- Ca6Pb2ON [Fm-3m], (210) facet: r²SCAN surface energy per unit area 1.0 J m-2
- magnesium tin nitride [Pna21], (100) facet: r²SCAN surface energy per unit area 1.8 J m-2